Within DFT (LDA), Mg2ZrN2 (P-3m1) is found to have a density of states within about 0.2 eV of the Fermi level of 0.248 states/eV per atom.
rhombohedral CGeSi6 (R3m, no. 160) was studied in AM05, where its density of states within about 0.2 eV of the Fermi level equals 0.059 states/eV per atom.
tetragonal TiTaWAg (P4mm, no. 99) was studied in DFT-PBEsol, where its bulk modulus equals 178 GPa.
Within DFT-PBEsol, triclinic Pb2Hg4Se3S3 (P1, no. 1) (+2% biaxial strain in the (001) plane) is found to have a lowest optical phonon at the zone centre (negative if imaginary) of 16.75 cm⁻¹, a mean electronic relative permittivity of 9.548 and a long-wavelength refractive index (mean over directions) of 3.090.